transition-state theory on r2SCAN+rVV10 (no better than guessing on published processes) run on bare Ru(0001) versus amorphous HfO2 with 6.7 OH per nm², initial uptake of bis(ethylcyclopentadienyl)ruthenium after the inhibitor acetic acid (100 Pa; a layer with a one-molecule gap in each cell wherever it stays), precursor at 10 Pa (remark: this method missed its lab check on sticking probabilities; first steps on ideal surfaces, not a film's selectivity; one patch of a glass that a learned potential made; this approach missed its lab check on selectivity; uptake on HfO2 is rough; uptake on Ru(0001) is rough) finished: log10 of the relative uptake rate on Ru(0001) versus HfO2 at 150 °C = 21.6, log10 of the relative uptake rate on Ru(0001) versus HfO2 at 250 °C = 17.0, log10 of the relative uptake rate on Ru(0001) versus HfO2 at 350 °C = 14.2